Simulation summary

- ordered NbW₀.₅Mo₀.₅ (Fm-3m, cubic), (110) surface, 4.5 Å thin film: BEEF-vdW (remark: doubtful: it includes the strain energy of another functional's geometry) surface formation energy 2.8 J m-2
- HfTaSe2Te2 (P2/m), sheet, 1 layer: r²SCAN+D3(BJ) average DOS within approximately ±0.2 eV of the Fermi level 0.446 states/eV per atom
- CsRbCaCl₄ (I4mm, tetragonal), (100) surface, 13.3 Å thin film: HSE06 hybrid DFT conduction band minimum below the vacuum level 1.1 eV
- Sc6Sn2Si (P-62m), (10-10) surface, 6.6 Å film: DFT-LDA work function φ 3.8 eV
- YSc₂N (R-3m, rhombohedral): HSE06 hybrid DFT calculated energy band gap 0.0 eV
- WRuO₄ (Cmmm, orthorhombic): rev-vdW-DF2 average DOS within approximately ±0.2 eV of the Fermi level 0.495 states/eV per atom
- HfSnS₄ (C2/m, monoclinic), As dopant on a S site (AsS) (next to 2 Hf and 1 Sn), on 1 of 24 sublattice sites: DFT (PBEsol) (remark: doubtful: it includes the strain energy of another functional's geometry) substitution energy 2.5 eV
- SnZnCrSe₄ (Imma, orthorhombic), Ge dopant on a Sn site (GeSn), on 1 of 4 sublattice sites: r²SCAN+rVV10 (remark: doubtful: it includes the strain energy of another functional's geometry) substitution energy 0.3 eV